[r2SCAN+rVV10] Sc4Bi3Te (P6_3/mmc, No. 194): bulk modulus B_0 = 67 GPa
[r2SCAN] V6MnGe (Pmna, No. 53): bulk modulus B_0 = 175 GPa
[r2SCAN] BaRhBi (C2/m, No. 12): bulk modulus B_0 = 40 GPa
[r2SCAN] ZrTa3N6 (Pmc2_1, No. 26): bulk modulus B_0 = 328 GPa
[r2SCAN] Ti2MnPdSb2 (R3m, No. 160): bulk modulus B_0 = 100 GPa
[r2SCAN+rVV10] FeB-type hafnium monoboride: bulk modulus B_0 = 207 GPa
[r2SCAN] Ni3Sn4 (C2/m, No. 12): bulk modulus B_0 = 113 GPa
[r2SCAN] Ca24Hf3IrO32 (Pm-3m, No. 221): bulk modulus B_0 = 110 GPa
[r2SCAN] ordered Hg0.25Cd0.75O (Pm-3m, No. 221): bulk modulus B_0 = 146 GPa
[PBEsol] orthorhombic palladium monogermanide: bulk modulus B_0 = 145 GPa
[r2SCAN] BaPt5Ge12 (C2/m, No. 12): bulk modulus B_0 = 113 GPa
[r2SCAN+U] MnTaO4 (P-1): bulk modulus B_0 = 177 GPa
[r2SCAN] Ti6SiC4 (Cmcm, No. 63): bulk modulus B_0 = 205 GPa
[r2SCAN] TaFeB (P-62m, No. 189): bulk modulus B_0 = 263 GPa
[r2SCAN+rVV10] C5H7ON3S·3H2O (P-1): bulk modulus B_0 = 16 GPa
[r2SCAN] DyAu2Si2 (I4/mmm, No. 139): bulk modulus B_0 = 129 GPa
[r2SCAN+rVV10] BaThCl6 (P-6, No. 174): bulk modulus B_0 = 28 GPa
[r2SCAN] Sr3AlSb3 (Cmce): bulk modulus B_0 = 37 GPa [observed: bulk modulus = 34.2 GPa (speed of sound)]
[r2SCAN] Li12Cd6In (R-3): bulk modulus B_0 = 29 GPa
[r2SCAN+rVV10] hexagonal Sb2Te: bulk modulus B_0 = 35 GPa
[r2SCAN+rVV10] Sm2TlTe (R-3m, No. 166): bulk modulus B_0 = 61 GPa
[r2SCAN] YCu2Si2 (I4/mmm, No. 139): bulk modulus B_0 = 125 GPa
[PBEsol] layered perovskite Ca3Ti2O7: bulk modulus B_0 = 154 GPa
[r2SCAN] Ti3MoNi (Cmcm): bulk modulus B_0 = 159 GPa